Calculated properties

With r2SCAN+rVV10, we obtain for a C atom (in C6H10; bonded to 2 C, and to Si of the surface; one of 2 alike) of reacted 3-hexyne (inserted into a surface Si-Si bond) on Si(100)(2×1) with 0.5 ML OH and 0.5 ML H paired on each dimer, with OH confined to one side of the row (coverage 0.85 per nm²) (remark: other products may be lower) a min. C-C bond distance of 1.35 angstrom, a longest C–C bond length of 1.52 angstrom, an adsorbate–surface C–Si bond length of 1.90 angstrom and a z − z(top heavy atom of the adsorbate-free surface) of 0.1 angstrom.
Calculations on a C atom (in a molecule with no bond to the surface; bonded to 2 C; one of 2 alike) of intact adsorbed 3-hexyne on (101)-oriented α-cristobalite SiO2 with a single-silanol surface concentration of 4.9 × 10¹⁴ cm⁻² (coverage 0.61 per nm²) with r2SCAN+rVV10 yield a min. C-C bond distance of 1.21 angstrom, a longest C–C bond length of 1.46 angstrom and a z − z(top heavy atom of the adsorbate-free surface) of 1.7 angstrom.